{"compound": "HfCoCuAl", "space_group": "F4̄3m", "method": "r2SCAN meta-GGA", "magnetic moment [Bohr magnetons per atom]": 0.00}
{"compound": "Pb2NiPaS5", "space_group": "Cmc21", "method": "r2SCAN meta-GGA", "magnetic moment [Bohr magnetons per atom]": 0.00}
{"compound": "Rb₃Ba₂USe₆", "space_group": "C2/m", "method": "r2SCAN+rVV10", "magnetic moment [Bohr magnetons per atom]": 0.00}
{"compound": "Na₂TaCl₆", "space_group": "P2₁/c", "method": "r2SCAN+rVV10", "magnetic moment [Bohr magnetons per atom]": 0.11}
{"compound": "CsNaPuO₃", "space_group": "P2₁/m", "method": "r2SCAN meta-GGA", "magnetic moment [Bohr magnetons per atom]": 0.67}
{"compound": "La₅Ag", "space_group": "Cm", "method": "r2SCAN meta-GGA", "magnetic moment [Bohr magnetons per atom]": 0.01}
{"compound": "Sc₄Mo₃", "space_group": "Cmme", "method": "r2SCAN meta-GGA", "magnetic moment [Bohr magnetons per atom]": 0.00}
{"compound": "Ca7Cd3N2", "space_group": "Cmmm", "method": "r2SCAN meta-GGA", "magnetic moment [Bohr magnetons per atom]": 0.00}
{"compound": "BaLa₃", "space_group": "R3̄m", "method": "r2SCAN meta-GGA", "magnetic moment [Bohr magnetons per atom]": 0.00}
{"compound": "V₂FePt₂", "space_group": "C2/m", "method": "r2SCAN meta-GGA", "magnetic moment [Bohr magnetons per atom]": 0.09}
{"compound": "O3-KCrO₂", "method": "r2SCAN+U", "magnetic moment [Bohr magnetons per atom]": 0.00}
{"compound": "CuNiMnSe4", "space_group": "Imma", "method": "r2SCAN meta-GGA", "magnetic moment [Bohr magnetons per atom]": 0.58}
{"compound": "La₄AlSnO", "space_group": "Cmcm", "method": "r2SCAN meta-GGA", "magnetic moment [Bohr magnetons per atom]": 0.08}
{"compound": "Sr₂CuO₂(CO₃)", "space_group": "I4̄2m", "method": "r2SCAN meta-GGA", "magnetic moment [Bohr magnetons per atom]": 0.00}
{"compound": "Ti₂AgZn", "space_group": "P4/mmm", "method": "r2SCAN meta-GGA", "magnetic moment [Bohr magnetons per atom]": 0.00}
{"compound": "Rb₆CuSi₂O₈", "space_group": "P1̄", "method": "r2SCAN+U", "magnetic moment [Bohr magnetons per atom]": 0.00}